DFT results

Task: estimate the PBEsol result for Li2ZnSiS2Te2 [C2].
Answer: formation energy from the elements -0.7 eV/atom

Q: What does AM05 give for trigonal LiNbO3?
A: The calculated largest energy gap near the Fermi level is 3.538 eV and the calculated energy separation between the highest filled and lowest empty states is 3.538 eV.
In experiments on it, the optical gap is 3.8 eV (single crystal, approximate, absorption edge at 330 nm).

Task: estimate the LDA result for a (100)-oriented Cd4ZnS4Te surface [I-4m2] (4.1 Å thick film).
Answer: EA 4.0 eV

Q: What does HSE03 give for a (100)-oriented Sc5GeTe4 surface [I4/m] (9.1 Å thick film) (remark: doubtful: it includes the strain energy of another functional's geometry)?
A: The surface energy is 0.8 J/m^2.

Task: estimate the r2SCAN result for a (010)-oriented W4Mo4Cr surface [Fmmm] (14.0 Å thick film).
Answer: surface energy 3.5 J/m^2

Q: What does r2SCAN give for a neutral vacancy on the silver sublattice (site 2 of 4) in Au4Ag7Sb [C2/m] (36 atoms per supercell)?
A: The mean outward relaxation of the nearest neighbours around the defect is -0.046 angstrom and the maximum change in position of a host atom is 0.133 angstrom.

Q: What does SOGGA give for UCdO4 [Cmmm]?
A: The calculated direct gap Eg,dir is 2.070 eV.

Q: What does HSE06 give for the (11-20) surface of BaAgZn2 [R3m] (6.7 Å film)?
A: The density of states within about 0.2 eV of the Fermi energy is 0.409 states/eV per atom.

Q: What does MS-PBEl give for ScCu2Ag3 [Imm2] (remark: doubtful: it includes the strain energy of another functional's geometry)?
A: The ScCu5–ScAg5 mixing energy (F-43m endmembers as reference) is -4.254 meV/atom.

Task: estimate the HISS result for CsCaHClF [Pmmm].
Answer: volume 24 Å³/atom

Task: estimate the PET-OMAD-S (machine-learned potential) result for Pb2Ge8Se3STe6 [Cm].
Answer: formation energy from the elements -0.2 eV/atom

Task: estimate the r2SCAN result for TaW2 [P6_3/mmc].
Answer: C33 391.1 GPa, C44 71.60 GPa, isotropic Poisson ratio (VRH) 0.347, longitudinal acoustic velocity (polycrystalline average) 4.707 km/s, transverse acoustic velocity vT in polycrystalline form 2.278 km/s and elastic-constant Debye temperature TD 294.6 K

Q: What does r2SCAN give for Ba3Ca3As4P2 [R32]?
A: The bulk modulus B0 is 44 GPa.

Task: estimate the HSE06 result for a thin (110)-oriented layer of Fe4CoAl (approx. thickness 8 Å, In instead of the outermost Al).
Answer: density of states within about 0.2 eV of the Fermi energy 0.340 states/eV per atom, DOS spin polarization near EF -32.99 % and maximum spin magnetic moment on a single atom 3.186 Bohr magnetons

Q: What does PBEsol give for MgLa2SiO6 [I4/m] (remark: doubtful: two programs disagree under PBEsol)?
A: The lowest zone-center optical phonon frequency (negative if imaginary) is -37.18 1/cm.

Task: estimate the WC result for a (11-20)-oriented TiCrC surface [R3m] (5.9 Å thick film) (remark: doubtful: it includes the strain energy of another functional's geometry).
Answer: surface energy 3.2 J/m^2